Simulation summary

RuAl(110) on TiC(001) (rock salt structure) / r2SCAN+rVV10 / interfacial work of separation: 3.36 J m-2 / adhesion energy Wad (capped at twice the metal's surface energy): 3.36 J m-2 / θc: 76 deg / film–substrate separation: 1.65 Å
Fm-3m HgF2(100) on Pa-3 PtAs2(100) / r2SCAN+rVV10 / interfacial work of separation: 1.75 J m-2 / shortest interfacial contact distance: 1.79 Å / interface dipole Δ: 1.91 eV